Simulation summary

Ag2AlBS4 (I-4)
functional: an optimally tuned hybrid (PBE-based, with a spin-orbit correction)
calculated E_g,dir − E_g,fund (OT hybrid functional): 0.21 eV